Computed values

Calculations on Al diffusion along the Σ13 (431)[-111] symmetric tilt grain boundary in fcc Cu with PBEsol (remark: the same calculation in r2SCAN missed its lab check; may depend on the cell's width) yield an activation energy difference relative to bulk diffusion, along the easiest direction of -0.45 eV and an activation energy in the easiest direction minus the bulk value, plus the segregation energy of -0.69 eV.